Simulation summary

plutonium oxychloride (P4/nmm, no. 129) by PBEsol -> largest single-site spin moment (m_max) 4.285 μ_B
Sr5Pt2Sn (I4/mcm, no. 140), Ca_{Sr} defect (3-fold site), 5% Ca doping by HSE06 -> electronic DOS in a window of about ±0.4 eV centered on the Fermi energy 0.474 states/eV per atom
HfCo2Ga (Fm-3m, no. 225), V_{Ga}⁰ defect, 32-atom supercell, elemental reference states by PBEsol -> defect formation enthalpy ΔHf 3.68 eV
(11-20) ordered Hg0.2Zn0.8S0.2Te0.8 surface (R3m, no. 160), 8.5 Å thick layer by r²SCAN+rVV10 -> IP 5.48 eV